DFT results

1. Mg3Ni4In2 in P-3m1, #164: r2SCAN nearest-neighbour bond length d(Mg–Ni) 2.59 Å, nearest-neighbour bond length d(Ni–In) 2.61 Å